{"formula": "SiH2I2 adsorbed on the silicon-terminated (112) face of tetragonal MoSi2 already covered with 8.1 chlorine atoms per square nanometer", "case": "surface cell area 1.24 nm²", "xc": "rev-vdW-DF2", "remark": "the surface itself rearranges; the layer has a lower arrangement that the search missed; may include a further rebuilding of the surface", "max. I-Si bond length (adsorbate) [angstrom]": 2.46, "adsorbate Si–H bond length [angstrom]": 1.49}